Pt substituting for Al in wurtzite AlN (P63mc) (1 in 36) was studied in PBEsol, where its ΔE_sub equals 7.56 eV.
Within AM05, the Cd_{In} defect (site 1 of 2) in AlInN2 (Pmm2, No. 25) (1 out of 12) (remark: doubtful: it includes the strain energy of another functional's geometry) is found to have a ΔE_sub of 2.12 eV.
Ni2Co5Mn3 (P4/mmm, No. 123) was studied in PBEsol (remark: not the ground state), where its bulk elastic modulus equals 234 GPa.
Within WC, PtCo (P-1, No. 2) is found to have a net magnetic moment μ of 1.11 μ_B/atom. In the lab, PtCo (tetragonal, P4/mmm) shows a saturation moment per atom of 1.18 μB (low temperature).
Within HSE06, the (100) surface of KAg2VO4 (I-42m) (5.8 Å film) is found to have a calculated Eg of 2.52 eV.
Within HSE06, the La_{Ba} defect in Al4GaAg3Ba2 (C222, No. 21) (1 out of 6) is found to have a density of electronic states g(E) within roughly 0.4 eV on either side of the Fermi level of 0.449 states/eV per atom.
The (10-11) surface plane of Sn4Co3 (R-3m, No. 166) (10.3 Å thick layer) was studied in r²SCAN, where its surface formation energy equals 1.18 J/m².
Within HSE06, a neutral As-on-P antisite (site 4 of 5) in In4Al2P5As (Cm) (48-atom cell) is found to have a calculated width of the largest electronic gap close to EF of 1.917 eV and a calculated electronic gap between occupied and empty levels of 1.917 eV.
Hf4MoPd3 (P4/mmm) was studied in PET-OMAD-S (machine-learned potential), where its bulk elastic modulus equals 149 GPa.
Within r²SCAN, the (100) surface plane of ZnAg2Ca3 (Cmmm, No. 65) (5.1 Å thick layer) is found to have a density of electronic states g(E) within roughly 0.2 eV on either side of the Fermi level of 0.843 states/eV per atom.
Within r²SCAN, TiLi2N2 (P-3m1, No. 164) is found to have a heat of formation of -1.23 eV per atom.
Within HSE06, the B_{C} defect (site 2 of 4) in Si3C2Sn (P3m1, No. 156) (1 out of 12) is found to have a density of electronic states g(E) within roughly 0.4 eV on either side of the Fermi level of 0.043 states/eV per atom.